Calculated properties

An O atom (neighbours In at 2.10 Å (which has 5 O), In at 2.17 Å (5 O), In at 2.27 Å (5 O), In at 2.39 Å (6 O); 2.72 Å from the defect) at an O vacancy (charge 0; the missing O was bonded to 4 In; nearest metals In at 2.0 Å, In at 2.0 Å, In at 2.4 Å, In at 2.7 Å and In at 4.0 Å) in In2O3 in the amorphous phase (broadened by 1 eV, energy scale aligned to the experimental peak of ZnO) was studied in r2SCAN with half a core hole (remark: not checked against measurements; a learned potential made the glass; it may ionize in a larger cell), where its absolute height of the 1st of 3 peaks in the oxygen K-edge absorption spectrum equals 1.26 Mb, its X-ray absorption cross-section σ at the 2nd of 3 O K-edge peaks equals 0.86 Mb and its absolute height of the 3rd of 3 oxygen K-edge absorption peaks equals 0.41 Mb.
the aqueous complexation reaction [In(H2O)6]³⁺ + I⁻ = [InI(H2O)5]²⁺ + H2O was studied in ωB97M-V/SMD//B3LYP-D4 with 12 explicit outer waters plus a DLPNO-CCSD(T) correction found without them (remark: the same calculation in ωB97M-V/SMD missed its lab check; the method's mean absolute error on like measurements is 2.3 log units), where its log₁₀ K_bind (25 °C) equals 3.8.
gaseous SnH2(py) (name: dihydrido(pyridine)tin) was studied in ωB97M-V//ωB97X-D3(BJ), where its weight of Sn-centered 5p orbitals in the vertical-ionization hole orbital equals 57 %, its weight of Sn-centered 5s orbitals in the vertical-ionization hole orbital equals 23 %, its weight of H-centered 1s orbitals in the vertical-ionization hole orbital equals 17 % and its RMS radius of the vertically ionized orbital equals 1.8 angstrom.
Within DFT-r2SCAN, a Zn atom (neighbours O at 1.93, 2.06, 2.07, 2.17 and 2.22 Å; nearest metal Zn at 2.66 Å) in amorphous InGaZnO4 (defect-free, quenched sample 8) (remark: not checked against measurements; a learned potential made the glass) is found to have an initial-state contribution to the Zn 1s binding energy shift from the average over Zn atoms in the defect-free film of -0.02 eV.
the reactant complex of the gas-phase protolysis BBr3 + CH3OH → BBr2OCH3 + HBr (singlet) was studied in ωB97M-V//ωB97X-D3(BJ) (remark: not checked against measurements), where its H_rel (298 K, separated reactants as zero) equals -61.4 kJ/mol.
The reaction (O)2Hf(NEtMe)2* + H2O → (O)2Hf(NEtMe)(OH)* + HNEtMe (co-reactant's ligand exchange; following O-H* + Hf(NEtMe)4 → O-Hf(NEtMe)3* + HNEtMe and then O-H* + O-Hf(NEtMe)3* → (O)2Hf(NEtMe)2* + HNEtMe; the grafted Hf is bonded to three O of the surface) on hydroxylated monoclinic HfO2(-111) with 2.3×10¹⁴ cm⁻² terminal and 2.3×10¹⁴ cm⁻² bridging OH groups (periodic surface cell, 1.31 nm²) was studied in transition-state theory on RPBE//r2SCAN+rVV10 (remark: r2SCAN+rVV10 missed its lab check on barriers; the products lie above the transition state), where its log10 k (s⁻¹) for barrier crossing from the adsorbed state, 100 °C equals 5.7, its log10 k (s⁻¹) for barrier crossing from the adsorbed state, 200 °C equals 7.2, its log10 k (s⁻¹) for barrier crossing from the adsorbed state, 300 °C equals 8.2 and its log10 k (s⁻¹) for barrier crossing from the adsorbed state, 400 °C equals 8.9.
Within LAK on r2SCAN geometries, a Zn atom (bonded to 4 O at 1.96 to 2.03 Å) in amorphous ternary oxide containing indium and zinc in a mole ratio of 1 to 1 (defect-free, melt-quenched sample 1) (remark: such values missed their lab check; a learned potential made the glass) is found to have a ⁶⁷Zn C_Q of 9.6 MHz.
the gas-phase dissociative electron attachment e⁻ + Ge(OH)(OiPr) → Ge(OH)⁻ + OiPr was studied in r2SCAN-D4//ωB97X-D3(BJ) (remark: not checked against measurements), where its thermodynamic threshold (T = 0 K) equals 3.17 eV.
Within r2SCAN-D4//ωB97X-D3(BJ), the gas-phase dissociative electron attachment e⁻ + GeMe(OMe)2 → GeMe(OMe) + OCH3⁻ (remark: not checked against measurements) is found to have a thermodynamic threshold (T = 0 K) of 0.75 eV.
Within r2SCAN+rVV10, polar orthorhombic Hf0.5Zr0.5O2 (space group Pca2_1) with 12.5% of the cations replaced by Gd and 12.5% by Ta (fully relaxed, single Hf12Zr12Gd4Ta4O64 SQS) is found to have a Born effective charge Z* of Gd (average) of 4.05 e, a Born effective charge Z* of Hf (average) of 5.27 e, a Born effective charge Z* of Zr (average) of 5.36 e, a Born effective charge Z* of Ta (average) of 6.26 e and a Born effective charge Z* of O (average) of -2.64 e.
A full inhibitor layer of 1,3-dimethylimidazol-2-ylidene (bound by IMe → C5H7N2* + ½ H2) on pristine Cu(111) (1.48 nm² slab cell, inhibitor loading 3.4 molecules/nm²) was studied in r2SCAN+rVV10 (remark: this method missed its lab check on layers' densities and losses), where its mean reaction energy per molecule equals -1.02 eV and its adsorption reaction energy of the weakest-bound molecule in the layer (negative = exothermic) equals -0.71 eV.
Within ωB97M-V/SMD//B3LYP-D4, the hydrolytic cleavage in water, aided by HF, of the silicon–fluorine bond of fluorinated SiO2 modeled as a Si(OSiH3)2(OH)–F cluster (associative attack at 1 molar etchant, with 3 more water molecules included explicitly) (remark: this method missed its lab check; in ωB97M-V/SMD it lies below a neighboring minimum, so is no barrier from that side) is found to have a relative Gibbs energy of TS2 (hydrogen transfer, 25 °C, separated reactants as zero) of 56.7 kJ/mol.